{"formula": "BaHPbTl", "sg": "P3m1, No. 156", "xc": "HSE", "theoretical band gap Eg [eV]": 0.0}
{"formula": "AsBaHZn", "sg": "P3m1, No. 156", "xc": "G0W0 with spin-orbit coupling", "theoretical band gap Eg [eV]": 1.9}
{"formula": "InKS₂", "sg": "C2/c, No. 15", "xc": "r2SCAN+rVV10", "theoretical band gap Eg [eV]": 2.7}
{"formula": "erbium tantalate", "sg": "I4₁/a, No. 88", "xc": "HSE", "remark": "4f levels left out", "theoretical band gap Eg [eV]": 6.2}